First-principles data

rSCAN predicts that rock-salt YSe (remark: without LO-TO splitting) has a top optical phonon of 206 cm-1. rev-vdW-DF2 gives MnPTe₃ in C2/m, no. 12 (-3% biaxial strain in the (001) plane, other dimensions held) a net moment of 0.00 μB/atom. DFT (PBE) predicts that FePtSb in P6̄2m, no. 189 (at 2 GPa) has a lattice constant a of 7.619 Å, a lattice constant c of 3.005 Å, a density of 12.29 g/cm³, a mean distance to the nearest neighbour of 2.683 Å, a shortest distance from Sb to its first shell of neighbours of 2.641 Å and a longest distance from Sb to its first shell of neighbours of 3.005 Å. RPBE gives CoRuSn₄ in P4/mmm, no. 123 a bulk modulus of 100 GPa.